{"compound": "α-cristobalite SiO2(101) with 4.9 Q³ silanols/nm²", "system": "C atom (in C2H6In; bonded to 3 H and In; one of 2 alike) of the adsorbed product of the step O-H* + InMe3 → O-InMe2* + CH4, θ = 0.61 nm⁻²", "method": "r2SCAN on r2SCAN+rVV10 geometries", "remark": "the product may have lower forms", "Bader charge of C (ground state) [e]": -0.39, "Bader charge of C (with the core hole, counting its charge) [e]": -1.20, "adsorbate's gain of Bader electrons with the core hole (which overstates the charge transfer)": 0.11}